Calculated properties

amorphous InGaZn4O7 capped with amorphous Al2O3, Al atom (bonded to 4 O at 1.75 to 1.83 Å; 1.5 Å into the amorphous Al2O3 from the interface) in a stack; r2SCAN ΔSCF on HSE06 geometries (remark: atoms' shifts narrowly missed their lab check; one small model of the interface; the frozen core made Al's shifts 12% off in test molecules); ΔBE(Al 2p) vs. the amorphous Al2O3 interior mean 0.14 eV
Al2O3 on (0001)-oriented GaN, Al atom (bonded to 1 H at 1.80 Å and 5 O at 1.87 to 2.03 Å; bonded to the added H; 4.2 Å into the amorphous Al2O3 from the interface at the N face (000-1) of GaN) at interstitial H (charge -1; 5.0 Å into the amorphous Al2O3 from the interface at the N face (000-1) of GaN) in a stack; PBEsol ΔSCF on HSE06 geometries (remark: atoms' shifts narrowly missed their lab check; one small model of the interface; the glass has partly ordered; the frozen core made Al's shifts 12% off in test molecules); Al 2p binding energy shift with respect to the same atom without the defect -0.79 eV; Al 2p initial-state shift referenced to the same atom without the defect -0.59 eV; final-state (screening) contribution to the Al 2p binding energy shift relative to the same atom in the defect-free structure -0.20 eV
wurtzite AlN (space group P63mc, #186), Y_Al center, charge 0, atom: Al with 4 N at 1.89 to 1.95 Å, 4.9 Å from the defect; PBEsol ΔSCF on r2SCAN geometries (remark: such values missed their lab check, which had only other elements); ΔBE(Al 2p) vs. defect-free bulk 0.23 eV
amorphous SiO2 capped with amorphous Al2O3, Al atom (bonded to 1 H at 1.62 Å, 3 O at 1.77 to 2.10 Å and 1 Si at 2.43 Å; bonded to the added H; 2.1 Å into the amorphous Al2O3 from the interface) at an O vacancy with added H (charge -1; 1.2 Å into the amorphous Al2O3 from the interface) in a stack; PBEsol ΔSCF on HSE06 geometries (remark: atoms' shifts narrowly missed their lab check; one small model of the interface; atoms move off their sites; the frozen core made Al's shifts 12% off in test molecules); Al 2p chemical shift from the average binding energy in the bulk-like region of the amorphous Al2O3 in the absence of the defect -1.65 eV; Al 2p initial-state shift with respect to the average binding energy in the interior of the amorphous Al2O3 without the defect -1.27 eV; core-hole screening part of the aluminum 2p XPS peak shift from the mean position inside the defect-free amorphous Al2O3 layer -0.38 eV
InGaZnO4 (space group P2/m, #10), Al_Ga-O_i complex, Ga and Zn ordered in rows, charge 0, on the O site with 1 Ga at 1.94 Å and 3 In at 2.21 to 2.23 Å, atom: Al with 5 O at 1.83 to 1.90 Å, part of the defect; PBEsol ΔSCF on r2SCAN geometries (remark: such values missed their lab check, which had only other elements); Al 2p core-level binding energy shift relative to substitutional Al on the Ga site in charge state 0 -0.08 eV
corundum (Al2O3), Pb_Al center, charge -1, atom: Al with 6 O at 1.90 to 1.92 Å, 3.0 Å from the defect; HSE06 ΔSCF on r2SCAN geometries (remark: such values missed their lab check, which had only other elements); ΔBE(Al 2p) vs. defect-free bulk -0.63 eV
Al2O3 on (110)-oriented In0.5Ga0.5As, Al atom (bonded to 4 O at 1.75 to 1.79 Å; 5.6 Å into the amorphous Al2O3 from the interface) in a stack; r2SCAN ΔSCF on HSE06 geometries (remark: atoms' shifts narrowly missed their lab check; one small model of the interface; the alloy is an ordered stand-in; the frozen core made Al's shifts 12% off in test molecules); ΔBE(Al 2p) vs. the amorphous Al2O3 interior mean 0.18 eV
monoclinic HfO2 (space group P21/c, #14), Al_Hf-Al_Hf complex, charge -2, atom: Al with 5 O at 1.85 to 2.02 Å, part of the defect; HSE06 ΔSCF on r2SCAN geometries (remark: such values missed their lab check, which had only other elements); Al 2p core-level binding energy shift relative to substitutional Al on the Hf site in charge state -1 -0.25 eV
Al2SiO5 on GaN(0001), Al atom (bonded to 4 O at 1.70 to 1.82 Å; 3.0 Å into the amorphous Al2SiO5 from the interface at the Ga face (0001) of GaN) in a stack; HSE06 ΔSCF (remark: atoms' shifts narrowly missed their lab check; one small model of the interface; the frozen core made Al's shifts 12% off in test molecules); ΔBE(Al 2p) vs. the amorphous Al2SiO5 interior mean -1.19 eV
amorphous Al2O3 between W(110) electrodes with 6.2 more O per nm², Al atom (bonded to 5 O at 1.80 to 1.93 Å; 3.0 Å into the amorphous Al2O3 from the electrode's outer plane) in a stack; LAK ΔSCF on r2SCAN geometries (remark: atoms' shifts narrowly missed their lab check; one small model of the interface; the stack has a lower, rebuilt form; the shift's zero is unsure by a few tenths of an eV; the frozen core made Al's shifts 12% off in test molecules); ΔBE(Al 2p) vs. the mean in amorphous Al2O3 at 3–5.5 Å from the metal -0.53 eV
fully strained Al0.25Ga0.75N epilayer on GaN(0001), Al atom (bonded to 4 N at 1.86 to 1.91 Å; 3.8 Å from the defect's centre; 1.6 Å into the Al0.25Ga0.75N from the interface at the Ga face (0001) of GaN) at interstitial H (charge -1; 2.3 Å into the Al0.25Ga0.75N from the interface at the Ga face (0001) of GaN) in a stack; PBEsol ΔSCF on HSE06 geometries (remark: atoms' shifts narrowly missed their lab check; one small model of the interface; the alloy is an ordered stand-in; the frozen core made Al's shifts 12% off in test molecules); shift in the aluminum 2p core-electron binding energy from its mean inside the pristine Al0.25Ga0.75N -0.43 eV; Al 2p core-level shift in the initial-state approximation, relative to the average for atoms inside the Al0.25Ga0.75N in the absence of the defect -0.42 eV; final-state contribution to the Al 2p binding-energy shift relative to the mean line inside defect-free Al0.25Ga0.75N -0.01 eV
Al2O3 on GaSb(001) with Ga termination, Al atom (bonded to 4 O at 1.71 to 1.81 Å; 1.9 Å into the amorphous Al2O3 from the interface) in a stack; r2SCAN ΔSCF on HSE06 geometries (remark: atoms' shifts narrowly missed their lab check; one small model of the interface; the frozen core made Al's shifts 12% off in test molecules); ΔBE(Al 2p) vs. the amorphous Al2O3 interior mean -0.74 eV